cyclo[C(CH(CH3)2)CH2CH2CH(CH3)CHCH] adsorbed on Ru(0001) by optB88-vdW//rev-vdW-DF2 (remark: the same calculation in rev-vdW-DF2 missed its lab check) → E_form using CH4 gas and H2 gas as references 5.78 eV
single N-for-O substitution in amorphous-phase InGaZnO4, at an O site originally bonded to Ga at 2.02 Å, In at 2.11 Å, In at 2.16 Å, In at 2.29 Å, Fermi level at the conduction band minimum, against ½N2 and ½O2 by DD-PBE0 (remark: a learned potential made the glass; not checked against measurements, and a related check on crystals missed; a single hole may be bound too weakly; one site in one model) → energy required to form the defect in charge state 0 5.14 eV